First-principles data

Calculations on tetragonal RuO₂ (ruthenia) (P4₂/mnm) with WC yield a density of states within about 0.2 eV of the Fermi energy of 0.581 states/eV per atom.
With PBEsol, we obtain for monoclinic MnZrS₃ (P2₁/m) a density of states within about 0.2 eV of the Fermi energy of 0.302 states/eV per atom, a DOS spin polarization near EF of 58.49 % and a largest on-site spin moment of 3.941 Bohr magnetons.
With r²SCAN, we obtain for hexagonal VGaO₃ (P6₃/mmc) (remark: doubtful: the run may have ended in a false, metastable or unconverged electronic or spin state) a density of states within about 0.2 eV of the Fermi energy of 0.962 states/eV per atom and a DOS spin polarization near EF of 100 %.
With r2SCAN-L, we obtain for the (100) face of monoclinic Au₃Cu₇ (C2/m) (film 6.6 angstroms in thickness) a density of states within about 0.2 eV of the Fermi energy of 0.320 states/eV per atom.